Relaxed structures from a DFT study of an adlayer of CH3CH(CH2)CH3 on Al/Cu-terminated η2-CuAl(001) (axes b < c < a)

They can include metastable forms and reference structures, such as a clean host or a free molecule. Learned potentials proposed many of the starting structures, and made any amorphous part.

A slab (Al60C24Cu55H54), relaxed in rev-vdW-DF2 with the first 80 atoms held:
193
Lattice="11.861 0 0 -5.7262 10.3872 0 0 0 30" pbc="T T F"
Al 3.222 1.439 6
Cu 5.719 1.651 6.026
Al -0.295 3.516 6
Cu 2.202 3.728 6.026
Al 8.048 5.594 6
Cu -1.315 5.806 6.026
Al 4.531 7.671 6
Cu 7.028 7.883 6.026
Al 1.013 9.749 6
Cu 3.511 9.961 6.026
Al 8.217 1.863 6.053
Al 4.699 3.94 6.053
Al 1.182 6.018 6.053
Al -2.335 8.095 6.053
Al 6.008 10.173 6.053
Cu 1.074 1.818 7.314
Cu 9.417 3.895 7.314
Cu 5.9 5.973 7.314
Cu 2.382 8.05 7.314
Cu -1.135 10.128 7.314
Cu 10.333 1.429 7.399
Cu 6.815 3.507 7.399
Cu 3.298 5.584 7.399
Cu -0.219 7.662 7.399
Cu -3.737 9.739 7.399
Al 5.745 1.694 8.638
Al 2.228 3.772 8.638
Al -1.29 5.849 8.638
Al 7.054 7.926 8.638
Al 3.536 10.004 8.638
Al 2.954 0.985 8.86
Al -0.563 3.063 8.86
Al 7.78 5.14 8.86
Al 4.263 7.217 8.86
Al 0.745 9.295 8.86
Al 0.163 0.276 9.083
Al 8.507 2.353 9.083
Al 4.989 4.431 9.083
Al 1.472 6.508 9.083
Al -2.046 8.586 9.083
Cu 7.436 0.541 10.321
Cu 3.919 2.618 10.321
Cu 0.401 4.696 10.321
Cu -3.116 6.773 10.321
Cu 5.227 8.851 10.321
Cu 4.834 0.152 10.406
Cu 1.317 2.229 10.406
Cu -2.201 4.307 10.406
Cu 6.143 6.384 10.406
Cu 2.625 8.462 10.406
Al 9.552 0.107 11.668
Cu 0.189 0.319 11.694
Al 2.686 0.531 11.72
Al 6.035 2.185 11.668
Cu 8.532 2.397 11.694
Al -0.832 2.608 11.72
Al 2.517 4.262 11.668
Cu 5.015 4.474 11.694
Al 7.512 4.686 11.72
Al -1 6.34 11.668
Cu 1.497 6.551 11.694
Al 3.995 6.763 11.72
Al -4.518 8.417 11.668
Cu -2.02 8.629 11.694
Al 0.477 8.841 11.72
Cu 7.404 0.486 12.982
Cu 3.886 2.564 12.982
Cu 0.369 4.641 12.982
Cu -3.148 6.718 12.982
Cu 5.195 8.796 12.982
Cu 4.802 0.097 13.067
Cu 1.284 2.175 13.067
Cu -2.233 4.252 13.067
Cu 6.111 6.33 13.067
Cu 2.593 8.407 13.067
Al 0.214 0.362 14.305
Al 8.557 2.44 14.305
Al 5.04 4.517 14.305
Al 1.523 6.595 14.305
Al -1.995 8.672 14.305
Al 5.747 1.703 14.637
Al -1.295 5.847 14.642
Al 7.062 7.976 14.615
Al 3.581 10.04 14.615
Al 2.951 0.972 14.651
Al -0.569 3.066 14.688
Al 2.209 3.732 14.678
Al 7.778 5.181 14.67
Al 4.278 7.252 14.681
Al 0.782 9.316 14.667
Cu 6.801 3.374 15.998
Cu 3.221 5.462 16.007
Cu -0.322 7.572 15.983
Cu 10.339 1.25 16.125
Cu -3.887 9.66 16.097
Cu 7.744 0.997 16.16
Cu 4.219 3.123 16.187
Cu 0.666 5.174 16.168
Cu -2.861 7.259 16.159
Cu 5.494 9.29 16.213
Al 5.494 5.207 17.026
Al 1.912 7.32 17.004
Al -1.641 9.493 17.016
Cu 2.906 1.324 17.062
Al 9.104 3.129 17.07
Cu -0.25 3.154 17.13
Cu 7.987 5.285 17.131
Cu 4.373 7.369 17.128
Cu 0.791 9.523 17.122
Al 5.562 1.513 17.593
Al 6.924 7.605 17.647
Al 3.319 9.724 17.633
Al 2.19 3.74 17.732
Al -1.375 5.636 17.656
Al 0.481 0.79 17.772
H -0.985 7.652 19.087
H 6.801 3 19.213
C 6.304 2.029 19.375
C -0.907 6.584 19.372
H 7.123 1.307 19.503
H 7.215 5.066 19.473
H 0.171 6.407 19.539
H 2.601 6.644 19.508
C 6.98 7.809 19.64
C 3.723 9.648 19.597
H 0.885 9.682 19.589
C 1.035 0.614 19.716
H 1.634 1.534 19.738
C 2.288 3.903 19.731
H 4.067 8.601 19.711
H -3.949 10.186 19.677
H 4.63 10.261 19.669
H 3.722 1.022 19.792
H 6.451 8.758 19.789
H 2.588 2.877 19.999
H 1.226 3.984 20.038
H -3.848 7.978 19.991
H 5.233 6.675 20.078
H 4.171 4.822 20.213
H 10.542 1.902 20.34
H -1.727 4.176 20.43
H -2.761 6.441 20.399
H 1.501 8.248 20.408
C 6.868 5.363 20.482
C 2.639 6.262 20.545
C 6.256 6.76 20.493
C 1.388 9.329 20.508
C 5.421 2.096 20.625
H 4.866 3.042 20.55
C 3.133 4.837 20.593
H 8.332 0.707 20.706
C 4.37 0.992 20.682
C -1.7 6.34 20.656
C 2.74 9.999 20.719
H -0.907 10.38 20.718
H 6.138 4.621 20.824
C 0.269 0.57 21.044
H 1.627 6.32 20.973
H 3.286 6.935 21.123
H 5.778 10.054 21.062
C -0.623 1.796 21.189
H 0.004 2.696 21.217
C -1.48 4.934 21.19
H 7.732 5.292 21.156
H -1.608 8.4 21.388
H 0.715 9.509 21.357
H -0.425 4.794 21.476
H 3.727 1.097 21.566
C -1.404 7.378 21.744
C 6.228 2.141 21.933
H 7.064 2.853 21.874
C 6.135 7.22 21.953
H 5.605 8.176 22.041
H 10.644 1.777 22.117
C 3.134 4.375 22.06
H -2.092 4.73 22.084
H -0.349 7.336 22.061
C 3.232 9.651 22.136
H 6.647 1.154 22.173
H 3.473 3.337 22.169
H -3.833 10 22.162
C 1.198 0.46 22.26
H 3.324 8.564 22.275
H 1.787 1.381 22.392
H 7.14 7.351 22.388
H 4.203 10.105 22.368
H 2.11 4.434 22.467
H 5.602 6.473 22.566
H -2.028 7.201 22.636
H 3.779 5.014 22.684
H 5.588 2.439 22.781
H 2.51 10.013 22.886
H 0.609 0.311 23.181

A slab (Al60C24Cu55H54), relaxed in rev-vdW-DF2 with the first 80 atoms held:
193
Lattice="11.861 0 0 -5.7262 10.3872 0 0 0 30" pbc="T T F"
Al 3.222 1.439 6
Cu 5.719 1.651 6.026
Al -0.295 3.516 6
Cu 2.202 3.728 6.026
Al 8.048 5.594 6
Cu -1.315 5.806 6.026
Al 4.531 7.671 6
Cu 7.028 7.883 6.026
Al 1.013 9.749 6
Cu 3.511 9.961 6.026
Al 8.217 1.863 6.053
Al 4.699 3.94 6.053
Al 1.182 6.018 6.053
Al -2.335 8.095 6.053
Al 6.008 10.173 6.053
Cu 1.074 1.818 7.314
Cu 9.417 3.895 7.314
Cu 5.9 5.973 7.314
Cu 2.382 8.05 7.314
Cu -1.135 10.128 7.314
Cu 10.333 1.429 7.399
Cu 6.815 3.507 7.399
Cu 3.298 5.584 7.399
Cu -0.219 7.662 7.399
Cu -3.737 9.739 7.399
Al 5.745 1.694 8.638
Al 2.228 3.772 8.638
Al -1.29 5.849 8.638
Al 7.054 7.926 8.638
Al 3.536 10.004 8.638
Al 2.954 0.985 8.86
Al -0.563 3.063 8.86
Al 7.78 5.14 8.86
Al 4.263 7.217 8.86
Al 0.745 9.295 8.86
Al 0.163 0.276 9.083
Al 8.507 2.353 9.083
Al 4.989 4.431 9.083
Al 1.472 6.508 9.083
Al -2.046 8.586 9.083
Cu 7.436 0.541 10.321
Cu 3.919 2.618 10.321
Cu 0.401 4.696 10.321
Cu -3.116 6.773 10.321
Cu 5.227 8.851 10.321
Cu 4.834 0.152 10.406
Cu 1.317 2.229 10.406
Cu -2.201 4.307 10.406
Cu 6.143 6.384 10.406
Cu 2.625 8.462 10.406
Al 9.552 0.107 11.668
Cu 0.189 0.319 11.694
Al 2.686 0.531 11.72
Al 6.035 2.185 11.668
Cu 8.532 2.397 11.694
Al -0.832 2.608 11.72
Al 2.517 4.262 11.668
Cu 5.015 4.474 11.694
Al 7.512 4.686 11.72
Al -1 6.34 11.668
Cu 1.497 6.551 11.694
Al 3.995 6.763 11.72
Al -4.518 8.417 11.668
Cu -2.02 8.629 11.694
Al 0.477 8.841 11.72
Cu 7.404 0.486 12.982
Cu 3.886 2.564 12.982
Cu 0.369 4.641 12.982
Cu -3.148 6.718 12.982
Cu 5.195 8.796 12.982
Cu 4.802 0.097 13.067
Cu 1.284 2.175 13.067
Cu -2.233 4.252 13.067
Cu 6.111 6.33 13.067
Cu 2.593 8.407 13.067
Al 0.214 0.362 14.305
Al 8.557 2.44 14.305
Al 5.04 4.517 14.305
Al 1.523 6.595 14.305
Al -1.995 8.672 14.305
Al -1.296 5.855 14.641
Al 7.073 7.97 14.606
Al 3.577 10.056 14.596
Al 2.957 0.972 14.655
Al 5.744 1.701 14.651
Al -0.569 3.071 14.684
Al 2.209 3.726 14.685
Al 7.777 5.176 14.681
Al 4.279 7.25 14.675
Al 0.783 9.318 14.674
Cu 6.796 3.369 16.029
Cu 3.224 5.456 16.005
Cu -0.325 7.581 15.99
Cu 10.344 1.253 16.104
Cu -3.888 9.659 16.088
Cu 7.733 1.02 16.189
Cu 4.225 3.116 16.193
Cu 0.664 5.171 16.16
Cu -2.859 7.26 16.17
Cu 5.501 9.276 16.176
Al 5.497 5.203 17.035
Al 1.911 7.324 16.982
Al -1.655 9.512 17.015
Cu 2.879 1.345 17.061
Cu -0.229 3.138 17.122
Al 9.117 3.13 17.066
Cu 7.992 5.283 17.146
Cu 4.371 7.362 17.118
Cu 0.775 9.549 17.133
Al 3.346 9.717 17.532
Al 6.922 7.605 17.638
Al 5.561 1.513 17.688
Al -1.366 5.629 17.656
Al 0.479 0.776 17.76
Al 2.203 3.76 17.754
H -0.958 7.635 19.08
H 0.749 9.667 19.306
C -0.893 6.569 19.376
C 5.846 2.318 19.518
H 6.883 2.705 19.486
H 5.197 3.216 19.457
H 7.36 5.085 19.532
C 3.695 9.757 19.49
H 10.248 0.085 19.595
H 0.181 6.384 19.56
H 2.911 6.636 19.602
C 6.903 7.797 19.634
H -4.008 10.055 19.641
C 1.052 0.543 19.692
H 1.746 1.395 19.709
C 2.088 4.024 19.745
H 4.115 8.76 19.722
H 6.337 8.726 19.773
H 1.046 4.381 19.867
H 1.605 8.232 19.898
H 5.211 6.538 19.964
H -3.945 7.992 20.029
H 4.038 0.278 20.099
H 2.05 2.975 20.069
C 1.325 9.254 20.163
H 8.062 0.777 20.314
H 10.652 2.01 20.347
H -1.831 4.185 20.435
H -2.762 6.496 20.378
C 6.193 6.712 20.446
H 4.045 4.564 20.504
C 6.917 5.375 20.506
C 2.569 10.094 20.462
C 2.753 6.274 20.633
C 2.985 4.779 20.732
C -1.71 6.351 20.65
H 6.229 4.581 20.804
H 6.307 0.773 20.91
C 4.216 0.984 20.929
C 5.601 1.597 20.851
H 3.439 1.758 20.869
H 1.715 6.497 20.924
C 0.27 0.542 21.015
H 0.628 9.194 21.01
H 5.693 10.091 20.999
C -0.515 1.838 21.187
H 0.174 2.691 21.222
C -1.553 4.937 21.191
H 7.727 5.393 21.247
H 3.411 6.845 21.3
H -1.539 8.406 21.383
H -0.508 4.751 21.481
C -1.389 7.377 21.744
H 4.071 0.439 21.874
C 5.937 7.183 21.887
H 5.331 8.099 21.922
C 2.949 9.908 21.94
H 10.761 1.848 22.12
C 5.895 2.451 22.093
H 6.934 2.817 22.089
H -2.177 4.765 22.083
H -0.344 7.284 22.083
H -3.939 9.794 22.115
H 9.588 0.07 22.204
C 1.161 0.303 22.241
H 5.228 3.322 22.173
C 2.705 4.342 22.179
H 3.112 8.844 22.169
H 2.855 3.264 22.326
H 1.822 1.16 22.433
H 1.66 4.575 22.447
H 6.899 7.4 22.382
H 5.426 6.405 22.479
H -2.039 7.228 22.623
H 2.137 10.266 22.595
H 3.357 4.875 22.89
H 5.756 1.846 23.005
H 0.538 0.157 23.14

A slab (Al60C28Cu55H63), relaxed in rev-vdW-DF2 with the first 80 atoms held:
206
Lattice="11.861 0 0 -5.7262 10.3872 0 0 0 30" pbc="T T F"
Al 3.222 1.439 6
Cu 5.719 1.651 6.026
Al -0.295 3.516 6
Cu 2.202 3.728 6.026
Al 8.048 5.594 6
Cu -1.315 5.806 6.026
Al 4.531 7.671 6
Cu 7.028 7.883 6.026
Al 1.013 9.749 6
Cu 3.511 9.961 6.026
Al 8.217 1.863 6.053
Al 4.699 3.94 6.053
Al 1.182 6.018 6.053
Al -2.335 8.095 6.053
Al 6.008 10.173 6.053
Cu 1.074 1.818 7.314
Cu 9.417 3.895 7.314
Cu 5.9 5.973 7.314
Cu 2.382 8.05 7.314
Cu -1.135 10.128 7.314
Cu 10.333 1.429 7.399
Cu 6.815 3.507 7.399
Cu 3.298 5.584 7.399
Cu -0.219 7.662 7.399
Cu -3.737 9.739 7.399
Al 5.745 1.694 8.638
Al 2.228 3.772 8.638
Al -1.29 5.849 8.638
Al 7.054 7.926 8.638
Al 3.536 10.004 8.638
Al 2.954 0.985 8.86
Al -0.563 3.063 8.86
Al 7.78 5.14 8.86
Al 4.263 7.217 8.86
Al 0.745 9.295 8.86
Al 0.163 0.276 9.083
Al 8.507 2.353 9.083
Al 4.989 4.431 9.083
Al 1.472 6.508 9.083
Al -2.046 8.586 9.083
Cu 7.436 0.541 10.321
Cu 3.919 2.618 10.321
Cu 0.401 4.696 10.321
Cu -3.116 6.773 10.321
Cu 5.227 8.851 10.321
Cu 4.834 0.152 10.406
Cu 1.317 2.229 10.406
Cu -2.201 4.307 10.406
Cu 6.143 6.384 10.406
Cu 2.625 8.462 10.406
Al 9.552 0.107 11.668
Cu 0.189 0.319 11.694
Al 2.686 0.531 11.72
Al 6.035 2.185 11.668
Cu 8.532 2.397 11.694
Al -0.832 2.608 11.72
Al 2.517 4.262 11.668
Cu 5.015 4.474 11.694
Al 7.512 4.686 11.72
Al -1 6.34 11.668
Cu 1.497 6.551 11.694
Al 3.995 6.763 11.72
Al -4.518 8.417 11.668
Cu -2.02 8.629 11.694
Al 0.477 8.841 11.72
Cu 7.404 0.486 12.982
Cu 3.886 2.564 12.982
Cu 0.369 4.641 12.982
Cu -3.148 6.718 12.982
Cu 5.195 8.796 12.982
Cu 4.802 0.097 13.067
Cu 1.284 2.175 13.067
Cu -2.233 4.252 13.067
Cu 6.111 6.33 13.067
Cu 2.593 8.407 13.067
Al 0.214 0.362 14.305
Al 8.557 2.44 14.305
Al 5.04 4.517 14.305
Al 1.523 6.595 14.305
Al -1.995 8.672 14.305
Al 5.773 1.742 14.575
Al 7.766 5.152 14.648
Al 3.593 10.056 14.604
Al 2.962 0.972 14.658
Al -0.576 3.052 14.675
Al 2.194 3.725 14.704
Al -1.31 5.808 14.69
Al 4.266 7.258 14.677
Al 7.058 7.944 14.653
Al 0.772 9.326 14.667
Cu 6.822 3.338 16.042
Cu 3.254 5.445 16.01
Cu -0.305 7.546 15.991
Cu 7.729 0.976 16.125
Cu 10.287 1.299 16.145
Cu -3.932 9.676 16.108
Cu 4.209 3.094 16.166
Cu 0.699 5.183 16.207
Cu -2.839 7.282 16.18
Cu 5.488 9.31 16.204
Al -1.646 9.483 16.897
Al 5.572 5.225 16.991
Al 1.966 7.303 17.011
Cu 2.805 1.325 17.074
Cu -0.323 3.208 17.109
Cu 8.072 5.267 17.066
Cu 4.43 7.353 17.126
Cu 0.839 9.467 17.102
Al 5.51 1.422 17.452
Al 8.939 2.958 17.569
Al 3.375 9.726 17.605
Al -1.397 5.585 17.745
Al 6.941 7.608 17.695
Al 2.158 3.664 17.805
Al 0.375 0.844 17.871
H 6.392 3.791 18.852
H -0.205 7.32 18.982
H 0.531 10.217 19.217
C 5.881 0.872 19.346
H 4.082 3.948 19.308
H -2.677 10.338 19.281
C -0.555 6.364 19.42
C 3.042 4.24 19.545
H 3.038 5.34 19.526
H 0.353 5.75 19.538
H 3.382 7.285 19.534
H -3.366 8.24 19.472
C 8.773 2.722 19.552
C -4.453 8.114 19.584
H -1.338 9.2 19.565
C 3.769 9.741 19.578
H 6.744 1.428 19.716
H 4.715 9.178 19.651
H 1.619 1.425 19.845
H 8.484 1.692 19.794
H 0.115 2.291 19.785
H -4.854 9.128 19.758
H 9.747 0.382 19.857
C 0.525 1.264 19.886
H 9.829 2.805 19.869
C 6.492 3.858 19.947
H 1.661 7.29 19.947
C -1.907 10.037 20.008
H 5.172 6.554 20.101
H 8.415 4.704 20.216
H 4.143 1.738 20.275
H 6.078 4.814 20.272
C 2.652 7.602 20.294
H 1.751 9.544 20.293
C 4.738 0.815 20.363
H 5.861 3.075 20.374
C 7.947 3.718 20.374
H -2.149 7.187 20.549
C 2.735 9.116 20.529
H 7.628 6.251 20.605
H 0.529 4.005 20.702
C -1.202 6.679 20.779
C 7.133 7.214 20.797
H 2.618 2.647 20.925
H -2.431 9.625 20.876
C 2.678 3.744 20.954
C 5.65 6.97 20.998
H -1.628 4.55 21.062
H -0.016 8.511 21.059
H 2.872 7.027 21.204
H 5.148 7.917 21.233
H 5.967 10.06 21.218
C 0.162 0.721 21.302
H 9.96 1.479 21.43
C 1.331 4.273 21.398
H 1.367 5.368 21.469
C -0.367 7.646 21.631
C -1.529 5.465 21.654
C 5.227 0.744 21.819
H 4.711 3.793 21.826
H 5.467 6.284 21.838
H 2.234 0.257 21.903
C 7.962 3.396 21.878
C 10.899 1.504 21.983
H 7.534 2.397 22.044
H 0.516 7.14 22.046
C 2.957 9.428 22.018
H 0.25 10.343 21.967
H 5.682 1.694 22.126
H -0.672 2.557 22.109
C 3.687 4.104 22.055
C -4.186 7.75 22.133
H -3.132 8.054 22.091
H 8.542 0.109 22.231
H 3.693 5.19 22.234
H -2.463 5.623 22.208
C 1.343 0.76 22.284
H 8.969 3.392 22.308
H 1.059 3.89 22.394
H 7.352 4.121 22.444
H -0.744 5.288 22.4
H 3.966 9.149 22.357
H 4.389 0.547 22.506
H 1.615 1.797 22.526
H -0.956 8.018 22.486
H 7.088 8.617 22.463
H 2.233 8.868 22.632
H 7.581 6.977 22.914
H 10.704 1.092 22.986
H 3.392 3.618 23
H 1.062 0.273 23.231

A slab (Al60C28Cu55H63), relaxed in rev-vdW-DF2 with the first 80 atoms held:
206
Lattice="11.861 0 0 -5.7262 10.3872 0 0 0 30" pbc="T T F"
Al 3.222 1.439 6
Cu 5.719 1.651 6.026
Al -0.295 3.516 6
Cu 2.202 3.728 6.026
Al 8.048 5.594 6
Cu -1.315 5.806 6.026
Al 4.531 7.671 6
Cu 7.028 7.883 6.026
Al 1.013 9.749 6
Cu 3.511 9.961 6.026
Al 8.217 1.863 6.053
Al 4.699 3.94 6.053
Al 1.182 6.018 6.053
Al -2.335 8.095 6.053
Al 6.008 10.173 6.053
Cu 1.074 1.818 7.314
Cu 9.417 3.895 7.314
Cu 5.9 5.973 7.314
Cu 2.382 8.05 7.314
Cu -1.135 10.128 7.314
Cu 10.333 1.429 7.399
Cu 6.815 3.507 7.399
Cu 3.298 5.584 7.399
Cu -0.219 7.662 7.399
Cu -3.737 9.739 7.399
Al 5.745 1.694 8.638
Al 2.228 3.772 8.638
Al -1.29 5.849 8.638
Al 7.054 7.926 8.638
Al 3.536 10.004 8.638
Al 2.954 0.985 8.86
Al -0.563 3.063 8.86
Al 7.78 5.14 8.86
Al 4.263 7.217 8.86
Al 0.745 9.295 8.86
Al 0.163 0.276 9.083
Al 8.507 2.353 9.083
Al 4.989 4.431 9.083
Al 1.472 6.508 9.083
Al -2.046 8.586 9.083
Cu 7.436 0.541 10.321
Cu 3.919 2.618 10.321
Cu 0.401 4.696 10.321
Cu -3.116 6.773 10.321
Cu 5.227 8.851 10.321
Cu 4.834 0.152 10.406
Cu 1.317 2.229 10.406
Cu -2.201 4.307 10.406
Cu 6.143 6.384 10.406
Cu 2.625 8.462 10.406
Al 9.552 0.107 11.668
Cu 0.189 0.319 11.694
Al 2.686 0.531 11.72
Al 6.035 2.185 11.668
Cu 8.532 2.397 11.694
Al -0.832 2.608 11.72
Al 2.517 4.262 11.668
Cu 5.015 4.474 11.694
Al 7.512 4.686 11.72
Al -1 6.34 11.668
Cu 1.497 6.551 11.694
Al 3.995 6.763 11.72
Al -4.518 8.417 11.668
Cu -2.02 8.629 11.694
Al 0.477 8.841 11.72
Cu 7.404 0.486 12.982
Cu 3.886 2.564 12.982
Cu 0.369 4.641 12.982
Cu -3.148 6.718 12.982
Cu 5.195 8.796 12.982
Cu 4.802 0.097 13.067
Cu 1.284 2.175 13.067
Cu -2.233 4.252 13.067
Cu 6.111 6.33 13.067
Cu 2.593 8.407 13.067
Al 0.214 0.362 14.305
Al 8.557 2.44 14.305
Al 5.04 4.517 14.305
Al 1.523 6.595 14.305
Al -1.995 8.672 14.305
Al 5.772 1.742 14.576
Al 7.765 5.152 14.646
Al 3.591 10.058 14.606
Al 2.962 0.973 14.66
Al -0.576 3.052 14.674
Al 2.193 3.728 14.703
Al -1.313 5.808 14.692
Al 4.266 7.259 14.678
Al 7.057 7.945 14.655
Al 0.772 9.325 14.664
Cu 6.818 3.343 16.04
Cu 3.252 5.448 16.011
Cu -0.307 7.549 15.988
Cu 7.726 0.981 16.128
Cu 10.284 1.303 16.145
Cu -3.935 9.679 16.111
Cu 4.206 3.096 16.168
Cu 0.697 5.187 16.208
Cu -2.841 7.288 16.183
Cu 5.484 9.315 16.207
Al -1.647 9.488 16.899
Al 5.569 5.231 16.991
Al 1.964 7.308 17.01
Cu 2.8 1.329 17.076
Cu -0.339 3.22 17.109
Cu 8.067 5.274 17.064
Cu 4.425 7.358 17.128
Cu 0.835 9.471 17.097
Al 5.508 1.426 17.457
Al 8.93 2.963 17.569
Al 3.37 9.733 17.607
Al -1.402 5.595 17.744
Al 6.936 7.614 17.699
Al 2.148 3.668 17.805
Al 0.368 0.858 17.875
H 6.37 3.779 18.839
H -0.218 7.339 18.975
H 0.511 10.242 19.238
H 4.064 3.975 19.313
H -2.705 10.378 19.285
C 5.863 0.897 19.359
C -0.567 6.385 19.417
C 3.021 4.259 19.545
H 3.009 5.359 19.518
H 0.341 5.772 19.541
H 3.374 7.302 19.543
H -3.385 8.272 19.48
C 8.755 2.74 19.552
C -4.472 8.133 19.588
H -1.369 9.237 19.567
C 3.758 9.757 19.581
H 6.723 1.455 19.732
H 4.704 9.196 19.662
H 8.464 1.712 19.8
H 0.073 2.309 19.78
H -4.885 9.143 19.756
H 9.731 0.4 19.855
C 0.501 1.291 19.889
H 1.592 1.47 19.855
H 9.809 2.825 19.873
C 6.472 3.88 19.931
H 1.651 7.305 19.948
C -1.936 10.075 20.012
H 5.156 6.577 20.12
H 8.397 4.727 20.199
H 6.064 4.85 20.226
H 4.125 1.775 20.275
C 2.64 7.62 20.298
H 1.735 9.559 20.284
C 4.714 0.849 20.369
H 5.836 3.116 20.383
C 7.926 3.744 20.363
H -2.165 7.212 20.537
C 2.719 9.134 20.527
H 7.617 6.275 20.619
H 0.509 4.021 20.704
C -1.219 6.705 20.772
C 7.12 7.238 20.807
H 2.604 2.673 20.937
H -2.46 9.663 20.879
C 2.659 3.77 20.957
C 5.639 6.991 21.016
H -0.035 8.539 21.049
H -1.651 4.578 21.06
H 2.857 7.048 21.212
H 5.948 10.086 21.224
C 0.139 0.749 21.307
H 5.136 7.936 21.257
H 9.934 1.5 21.433
C 1.31 4.296 21.399
H 1.342 5.391 21.464
C -1.549 5.494 21.649
C -0.386 7.675 21.622
C 5.196 0.777 21.827
H 4.694 3.839 21.826
H 2.212 0.293 21.913
C 7.936 3.433 21.869
H 5.463 6.301 21.854
C 10.872 1.529 21.986
H 7.504 2.436 22.041
H 0.497 7.17 22.04
C 2.93 9.454 22.017
H 0.212 10.37 21.979
H 5.658 1.724 22.134
H -0.702 2.583 22.11
C 3.667 4.143 22.055
C -4.194 7.783 22.137
H -3.14 8.084 22.091
H 8.51 0.136 22.224
H 3.665 5.229 22.23
H -2.482 5.655 22.203
C 1.318 0.794 22.291
H 8.942 3.428 22.302
H 1.04 3.918 22.397
H 7.327 4.164 22.428
H -0.765 5.316 22.396
H 3.939 9.18 22.363
H 4.353 0.589 22.512
H 1.584 1.832 22.533
H -0.976 8.049 22.476
H 7.082 8.653 22.461
H 2.204 8.894 22.629
H 7.572 7.016 22.924
H 10.678 1.118 22.99
H 3.378 3.658 23.003
H 1.036 0.307 23.238
